FePdPt2 in Pmmm by LDA (VWN) → mean density of states in a window of roughly ±0.4 eV centred on EF 1.050 states/eV per atom, maximum local spin moment 3.186 Bohr magnetons
CoNi₃Si₈ in P4/mmm, no. 123 by DFT (PBE) → mean density of states in a window of roughly ±0.4 eV centred on EF 0.182 states/eV per atom
TiTaSi2 in Pm, at 7.5 GPa by r2SCAN+SOC → mean density of states in a window of roughly ±0.4 eV centred on EF 0.479 states/eV per atom
TiIr2NbO8 in Cmmm, at 12 GPa by rSCAN → mean density of states in a window of roughly ±0.4 eV centred on EF 0.263 states/eV per atom